## 4H-SiC, Fe at an interstitial site (Feᵢ), 4H polytype, charge -1, spin 1/2, about C1 symmetry, nucleus: C with 4 Si at 1.78 to 1.94 Å and 1 Fe at 2.02 Å, 2.02 Å from the atom with the most spin
r²SCAN on HSE06 geometries results
N↑ − N↓ in the atom's Voronoi cell: 0.003 electrons

## diamond cubic Si (Fd3̄m), Au–B complex (Au_Si–B_Si), charge 0, spin 1, about C1 symmetry, nucleus: Si with 4 Si at 2.35 to 2.39 Å, 3.6 Å from the atom with the most spin, mean of 2 alike
r²SCAN on HSE06 geometries results
remark: the ground state is unsure
N↑ − N↓ in the atom's Voronoi cell: 0.050 electrons

## monoclinic HfO₂, Al–F complex (Al_Hf–Fᵢ), charge -1, spin 1/2, about C1 symmetry, nucleus: Hf with 7 O at 2.06 to 2.36 Å and 1 F at 2.20 Å, 2.24 Å from the atom with the most spin
PBEsol on HSE06 geometries results
remark: this charge is never the stable one
N↑ − N↓ in the atom's Voronoi cell: 0.000 electrons